Computed values

With r2SCAN, we obtain for ZrNbNiSi2 [C2/m, no. 12] an absorption cross section per particle volume (C_abs/V) for a small sphere immersed in water, 400 to 700 nm of 13 μm²/μm³ and an absorption cross section per particle volume (C_abs/V) for a small sphere immersed in water, 700 to 1350 nm of 5.2 μm²/μm³.
Calculations on Ca3Ni3Ga [Cmcm, no. 63] with r2SCAN yield an absorption cross section per particle volume (C_abs/V) for a small sphere immersed in water, 400 to 700 nm of 23 μm²/μm³ and an absorption cross section per particle volume (C_abs/V) for a small sphere immersed in water, 700 to 1350 nm of 6.6 μm²/μm³.
With r2SCAN, we obtain for Rh2In5 [C2/m, no. 12] an absorption cross section per particle volume (C_abs/V) for a small sphere immersed in water, 400 to 700 nm of 14 μm²/μm³ and an absorption cross section per particle volume (C_abs/V) for a small sphere immersed in water, 700 to 1350 nm of 4.5 μm²/μm³.
Calculations on MgPd3Au2 [Cmmm] with r2SCAN yield an absorption cross section per particle volume (C_abs/V) for a small sphere immersed in water, 400 to 700 nm of 21 μm²/μm³ and an absorption cross section per particle volume (C_abs/V) for a small sphere immersed in water, 700 to 1350 nm of 5.8 μm²/μm³.
With r2SCAN+rVV10, we obtain for Ag4Sb3Se8 [R-3m, no. 166] an absorption cross section per particle volume (C_abs/V) for a small sphere immersed in water, 400 to 700 nm of 7.5 μm²/μm³ and an absorption cross section per particle volume (C_abs/V) for a small sphere immersed in water, 700 to 1350 nm of 6.3 μm²/μm³.
Calculations on Pd6Sb2P [P-62m, no. 189] with r2SCAN yield an absorption cross section per particle volume (C_abs/V) for a small sphere immersed in water, 400 to 700 nm of 18 μm²/μm³ and an absorption cross section per particle volume (C_abs/V) for a small sphere immersed in water, 700 to 1350 nm of 5.9 μm²/μm³.
With r2SCAN, we obtain for ThPtIn [P-62m, no. 189] an absorption cross section per particle volume (C_abs/V) for a small sphere immersed in water, 400 to 700 nm of 15 μm²/μm³ and an absorption cross section per particle volume (C_abs/V) for a small sphere immersed in water, 700 to 1350 nm of 4.0 μm²/μm³.
With r2SCAN, we obtain for CoCu3Be4 [P4/mmm, no. 123] an absorption cross section per particle volume (C_abs/V) for a small sphere immersed in water, 400 to 700 nm of 26 μm²/μm³ and an absorption cross section per particle volume (C_abs/V) for a small sphere immersed in water, 700 to 1350 nm of 2.8 μm²/μm³.